Simulation summary

gallium antimonide-I, (V_Ga–V_Sb) defect complex, net charge 0 e by DFT-r2SCAN (remark: such values missed their lab check, which had only other elements; one k-point can split like atoms by about 0.3 eV) => ΔE_B(Sb 3d) relative to the perfect crystal (initial state, mean of 3 atoms 3.0 Å from the defect centre) -0.59 eV, ΔE_B(Ga 2p) relative to the perfect crystal (initial state, mean of 2 atoms 3.8 Å from the defect centre) 0.66 eV, initial-state shift in Ga 2p core-electron binding energy (ΔCEBE) from its perfect-crystal value, for a single atom 3.9 Å from the defect center 0.71 eV, ΔE_B(Ga 2p) relative to the perfect crystal (initial state, mean of 6 atoms 4.5 Å from the defect centre) -0.17 eV, ΔE_B(Ga 2p) relative to the perfect crystal (initial state, mean of 3 atoms 5.3 Å from the defect centre) -0.23 eV, ΔE_B(Sb 3d) relative to the perfect crystal (initial state, mean of 2 atoms 5.5 Å from the defect centre) 0.25 eV